DFT results

β-Ga2O3 (C2/m) with Hf on 2.5% of the Ga sites (9.5×10²⁰ cm⁻³), periodic array of neutral dopants, site beside 6 O, at the undoped r2SCAN lattice, no spin-orbit coupling / HSE06 on r²SCAN geometries (remark: this method missed its lab check) / theoretical shift in band-gap energy when the undoped host is given as many electrons, balanced by a uniform positive background charge: -0.108 eV / optical band gap widening (undoped host, same electron concentration, jellium background): 0.978 eV / optical effective mass of the undoped host with the same number of electrons added in a jellium background: 0.404 m0 / unscreened ħω_p (undoped host, same electron count, jellium background): 1.80 eV
formation of [Al(HSO3)(OH)(H2O)4]⁺ and H2O from [Al(H2O)6]³⁺ and SO3²⁻ in aqueous solution, ligand, in any protonation state: sulfite / r²SCAN-D4/SMD//B3LYP-D4 with no outer waters (remark: the same calculation in ωB97M-V/SMD missed its lab check; the method's mean absolute error on like measurements is 8.8 log units) / base-10 logarithm of the binding constant K at 25 °C: 26.7
reaction Ni(dmap)2* + H* → Ni(dmap)* + Hdmap* on Ni(111), Hdmap: 1-dimethylamino-2-propanol, dmap: 1-dimethylamino-2-propoxide / r²SCAN+rVV10//rev-vdW-DF2 (remark: this method puts whole depositions too far uphill) / reaction energy for separately adsorbed reactants and products: 0.66 eV
SiO2 on the polar planes of GaN, Ga atom (bonded to 3 N at 1.98 to 2.01 Å; 0.0 Å from the defect's centre; 0.6 Å into the GaN from the interface at the Ga face (0001) of GaN) at a Ga dangling bond (backed by three N) (charge 0; spin moment 1 μB; 0.6 Å into the GaN from the interface at the Ga face (0001) of GaN) in a stack / PBEsol ΔSCF on HSE06 geometries (remark: atoms' shifts narrowly missed their lab check; one small model of the interface; the mean of any spin-split line) / ΔBE(Ga 2p) vs. the interior average of defect-free GaN: -0.29 eV
a-HfO2 with an OH site density of 6.7 sites/nm², reaction C3H9OSi* + H2 → C3H10OSi + H* at a full inhibitor layer of (dimethylamino)trimethylsilane (bound by SiMe3(NMe2) + H* → SiC3H9* + C2H7N; 2.5 per nm²), 1.19 nm² cell, gas at 10 Pa / transition-state theory on HSE06-D3(BJ)//r²SCAN+rVV10 (remark: r2SCAN+rVV10 missed its lab check on layers' densities and losses; one patch of a glass that a learned potential made) / log10 of the net rate per site in s⁻¹ at 150 °C, for this reaction in the absence of competing ones: -16.9 / log10 of the net rate per site in s⁻¹ at 250 °C, for this reaction in the absence of competing ones: -13.2 / log10 of the net rate per site in s⁻¹ at 350 °C, for this reaction in the absence of competing ones: -10.8 / log10 of the net rate per site in s⁻¹ at 450 °C, for this reaction in the absence of competing ones: -9.0
polar orthorhombic (Pca21) ZrO2 with La on 6.25% of the cation sites and Mo on 3.12% of the cation sites, stress-free, one quasi-random Zr29La2MoO64 cell, single domain, axis 1 the long one and 3 along the polarization as counted from fluorite / hybrid DFT (HSE06) (remark: not checked against measurements) / C11: 272 GPa / C22: 361 GPa / C33: 367 GPa / C23: 124 GPa / C13: 86 GPa / C12: 105 GPa
the aqueous equilibrium [Co(C6H5N3)(H2O)5]²⁺ ⇌ [Co(C6H4N3)(H2O)5]⁺ + H⁺, ligand, in any protonation state: benzotriazole / r²SCAN-D4/SMD//B3LYP-D4 with no outer waters and a literature proton hydration energy (remark: the same calculation in ωB97M-V/SMD missed its lab check; the method's mean absolute error on like measurements is 4.0 log units) / pKa value at 25 °C: 4.9
gas-phase ion-pair formation e⁻ + SnH2(PMe3) → SnH(PMe3)⁺ + H⁻ + e⁻ / PBE0-D3(BJ)//ωB97X-D3(BJ) (remark: not checked against measurements) / 0 K thermochemical threshold energy: 7.88 eV